Mn4Pt5 [I4/mmm] / DFT-PBEsol / atomic volume 14 Å³ per atom
NiRu3Co2 [Amm2] / DFT-r2SCAN / net magnetic moment μ 0.6 μB/atom
C<sub>28</sub>H<sub>26</sub>N<sub>4</sub>S<sub>4</sub> [No. 2] / rVV10 (remark: doubtful: the cell isn't fully relaxed; without LO-TO splitting) / highest-frequency Γ mode without LO–TO splitting 3019 cm-1
MoPt<sub>4</sub>Ni<sub>3</sub> [No. 139], at 6 GPa / EAM (force field) / atomic volume 13 Å³ per atom
S [No. 63] / r²SCAN+D3(BJ) / harmonic mean of the directional hole effective masses 0.704 mₑ
Na4GaBr5 [C2/m] / B3PW91 / computed electronic band gap 4.7 eV
Fe<sub>8</sub>Rh<sub>3</sub>Pd<sub>2</sub>Ni<sub>3</sub> [No. 38] / MACE-MPA-0 (machine-learned potential) / min. optical phonon freq. at Γ (imag. as negative) 69.76 cm-1
ilmenite-type LiNbO3 [R-3], +0.75% uniaxial strain along [1-100] / DFT-HSE06 / computed electronic band gap 5.6 eV [measured: unstrained LiNbO3 (R3c): band gap 4.19 eV (ultraviolet reflectivity)]
NiAlPb [F-43m] / MACE-MPA-0 (machine-learned potential) / polycrystalline longitudinal elastic wave velocity v<sub>l</sub> 3.655 km s⁻¹ / aggregate shear-wave velocity V<sub>S</sub> 1.897 km s⁻¹ / Debye temperature Θ<sub>D</sub> from the average sound velocity 236.1 K
ordered Ba<sub>0.5</sub>Sr<sub>0.5</sub>RhO<sub>3</sub> [No. 156], +3.6% biaxial strain in the (0001) plane / DFT-r2SCAN / near-Fermi-level density of states (DOS, window half-width ≈ 0.2 eV) 0.593 states/eV per atom / total energy per atom referenced to zero strain 16.05 meV atom⁻¹ / mean biaxial stress (tension positive) 4.856 GPa
PbZn<sub>4</sub>Se<sub>2</sub>Te<sub>3</sub> [No. 119] / DFT-r2SCAN / D<sub>calc</sub> 5.768 g/cm³ / average nearest-neighbor distance 2.606 Å / cell length a 4.258 Å / cell parameter along the c axis 32.06 Å / ⟨d<sub>NN</sub>⟩ (Zn site, 4-fold coordination) 2.569 Å
MoIr<sub>3</sub> [No. 63] / DFT-HSE06 (remark: doubtful: it includes the strain energy of another functional's geometry) / formation energy from the elements -0.4 eV/atom
ordered Al<sub>0.8</sub>Ga<sub>0.2</sub>N [No. 119] / DFT-PBEsol / min. optical phonon freq. at Γ (imag. as negative) 161.3 cm-1
Ta4CoCu3Al4 [Amm2], at 20 GPa / MS-PBEl / computed electronic band gap 0.0 eV
MnFe [No. 187], P-6m2 order with 56% unlike pairs / HISS / near-Fermi-level density of states (DOS, window half-width ≈ 0.2 eV) 0.588 states/eV per atom
Pb<sub>2</sub>CdS<sub>2</sub>Se [No. 5] / r²SCAN+SOC / harmonic mean of the directional hole effective masses 0.275 mₑ
Zr<sub>2</sub>Ti<sub>2</sub>Ge<sub>3</sub> [No. 12] / DFT-r2SCAN / formation energy from the elements -0.4 eV/atom
SrPbO2 [P-3m1], on the lattice of BaSrO2 / DFT-r2SCAN / computed electronic band gap 1.4 eV
CH<sub>3</sub>N<sub>3</sub>O<sub>2</sub>S [No. 2], +3% uniaxial strain along [001], other dimensions held / HSE06+D3 / computed electronic band gap 5.8 eV
In3Sc2N5 [C2/m] / DFT (LDA) / computed minimum vertical band gap 1.701 eV
Ti<sub>5</sub>Mo<sub>4</sub>Ru [No. 123] / DFT-r2SCAN / formation energy from the elements -0.2 eV/atom
Ba<sub>2</sub>TlPCl<sub>2</sub> [No. 187], +4.5% biaxial strain in the (0001) plane / DFT-PBEsol / atomic volume 35 Å³ per atom
Nb5Bi [Cmmm] / DFT-r2SCAN / cell length a 4.642 Å / cell length b 13.85 Å / cell parameter along the c axis 3.542 Å / D<sub>calc</sub> 9.820 g/cm³ / average nearest-neighbor distance 2.866 Å
ordered In<sub>0.5</sub>Al<sub>0.5</sub>Se [No. 166] / TM / computed electronic band gap 0.0 eV